Calculated properties

Compound, Space group, Theory, Remark, Result
Ga6AlSb2As5, Cm, DFT (PBE), -, ρ_calc 4.953 g/cc; nearest-neighbor distance averaged over all atoms 2.515 angstrom; a 18.11 angstrom; b-axis lattice constant 4.165 angstrom; length of lattice vector c 10.19 angstrom; β angle of the conventional unit cell 111.9 degrees
orthorhombic Ga3AlAs3Sb, No. 25, rSCAN, doubtful: it includes the strain energy of another functional's geometry, heat of formation -0.43 eV/atom
monoclinic FeHg13, No. 12, DFT (PBEsol), -, heat of formation 0.10 eV/atom
tetragonal NaBiHf2O6, No. 99, DFT (PBE), -, average electron effective mass 0.97 m₀